1. Sb$_{3}$GaN$_{4}$ in P3m1, trigonal: DFT-PBEsol (remark: without LO-TO splitting) top optical phonon 685 cm-1
2. Mg$_{6}$LaTi in P4/mmm, tetragonal: hybrid DFT (HSE06) (remark: not the ground state) net moment 0.1 μB/atom
3. Cs$_{2}$ZrSe$_{3}$ in Cmcm, orthorhombic: MACE-MPA-0+D3(BJ) (machine-learned potential) lowest optical phonon at the zone centre (negative if imaginary) 23.52 cm⁻¹
4. Ta$_{4}$NbVN$_{6}$ in P$\bar{6}$, hexagonal: DFT (LDA) theoretical band gap 0.0 eV
5. AuGeTe$_{4}$ in C2/m, monoclinic, biaxially strained by -2.4% in the (010) plane: BEEF-vdW volume 28 Å³/atom
6. MgScTiCSn in Pmmm, +1.5% uniaxial strain along [010]: PBEsol+DMFT largest lasting moment of a d shell in the paramagnet 0.356 μB, largest instantaneous moment of a d shell 1.629 μB, mass enhancement of the quasiparticles 1.311
7. MnFeAl$_{2}$ in P4/mmm, tetragonal, biaxially strained by +1% in the (100) plane: DFT-PBEsol volume 12 Å³/atom
8. Au$_{2}$Ag$_{3}$ in R$\bar{3}$m, rhombohedral: DFT-PBEsol lowest optical phonon at the zone centre (negative if imaginary) 33.81 cm⁻¹
9. BePbS$_{2}$ in Pmc2$_{1}$, orthorhombic: DFT-PBEsol volume 22 Å³/atom
10. BaPdZn$_{2}$Sn in Imm2, orthorhombic, 2 GPa: HSE12s volume 23 Å³/atom
11. Zr$_{5}$Mo$_{2}$ in I4/mmm, tetragonal: OFR2 volume 20 Å³/atom
12. Co4ZrTaSi4 in Cmmm: MS-B86bl theoretical band gap 0.0 eV
13. NaLi3Zn2Ge2Se8 in P1: DFT (r2SCAN) bulk modulus 36 GPa
14. ordered NiTe$_{0.25}$S$_{0.75}$ in Pm, monoclinic, uniaxial strain ∥ [100]: -0.75%: r²SCAN+rVV10 lowest optical phonon at the zone centre (negative if imaginary) 72.40 cm⁻¹
15. Li$_{7}$TaO$_{6}$ in R3, rhombohedral, uniaxial strain ∥ [0001]: +2.4%: DFT (r2SCAN) (remark: without LO-TO splitting) top optical phonon 750 cm-1
16. Lu3ScB8 in P6/mmm: DFT-PBEsol elastic constant C33 363.9 GPa, elastic constant C44 189.5 GPa, energy of mixing from ScB2 and LuB2 in the P6/mmm structure 5.599 meV/atom, Poisson's ratio (Hill average) 0.128, longitudinal speed of sound in a polycrystal 7.178 km/s, transverse speed of sound in a polycrystal 4.690 km/s